With HSE, we obtain for SrAuGe3 [I4mm] a bulk modulus B of 72 GPa.
With rigid-ion Morse (force field), we obtain for CaZn4O5 [I4/mmm] (remark: without LO-TO splitting) a highest phonon wavenumber at q = 0 (without LO–TO splitting) of 724 cm^-1.